DFT results

At the DFT-r2SCAN level, Zn6NPBi2 (space group Fm-3m) (remark: doubtful) shows a density of states within about 0.2 eV of the Fermi level of 0.346 states/eV per atom.
According to DFT-r2SCAN, Mn3Ir4Ga (space group #47) (-2.4% biaxial strain in (001), no Poisson relaxation) has a density of states within about 0.2 eV of the Fermi level of 0.728 states/eV per atom, a spin polarisation near the Fermi level of 18.16 % and a largest spin moment on one atom of 3.291 μB.